Simulation summary

type-a potassium copper trifluoride | B3LYP | lattice constant a: 6.003 Å | lattice constant c: 7.879 Å; vs experiment: a = 5.857, c = 7.849 Å